DFT results

With DFT-PBEsol, we obtain for Ni<sub>2</sub>Pd<sub>3</sub> (R-3m, #166) a magnetic moment per atom of 0.50 μB per atom.